Calculated properties

* NiAl(110) surface carrying 1.1 F atoms per nm² on its terrace, etch step *Al + *F → AlF(g) (the Al is an adatom, and takes F from the terrace), 0.92 nm² surface cell: rev-vdW-DF2//r2SCAN+rVV10 (remark: not checked against measurements; another form of the site takes a further ligand with no barrier) reaction energy (to the separated products) 0.85 eV, reaction energy (to the adsorbed products, before desorption) -1.28 eV
* polar Pca2₁ phase of HfO2 with 9.38 cat.% Ba and compensating vacancies on 4.69% of O sites, no applied stress, one quasirandom Hf29Ba3O61 supercell, lowest-energy route found for polarity inversion of 32 f.u., path unconstrained: r2SCAN+rVV10 (remark: not checked against measurements; a more distorted form of the stress-free polar phase is lower) switching barrier 4.1 meV per formula unit
* Na2Si2O5 in the amorphous state, reaction Si-O + H2O → Si-OH + H-O of one molecule with one Si-O bond, one typical site, d(Si–O) = 1.56 Å, ∠Si–O–X = 112°, 113° and 144° to this bond, attacked Si coordination 4 O, leaving O coordination 1 Si + 3 Na: transition-state theory on r2SCAN+rVV10 (remark: not checked against measurements; a learned potential made the glass; other bonds change too; may be several orders of magnitude too high; the search is unsure in glasses with a metal; includes the molecule's move from another atom, where it may react more easily; the attacked bond doesn't fully break; no tunnelling or back reaction) log10 of the rate constant in s⁻¹ (once the molecule is beside the bond, 25 °C) -11.7
* aluminum antimonide, hydrogen dopant on an antimony site (HSb), q = -2, H displaced from the lattice site on relaxation, similar to a vacancy–interstitial complex, without phonon–carrier scattering: HSE06 (partly with r2SCAN force constants) + T-matrix and Boltzmann transport (remark: the same calculation in r2SCAN missed its lab check on dopants that give free carriers; the defect's scattering is probably a little low; from a small supercell, whose images affect the defect strongly; rough, as an atom is too loosely held to be harmonic) threshold defect concentration (lowering the lattice thermal conductivity at 300 K by 10%) 4.7e+17 cm⁻³, threshold defect concentration (lowering the lattice thermal conductivity at 300 K by 50%) 7.2e+18 cm⁻³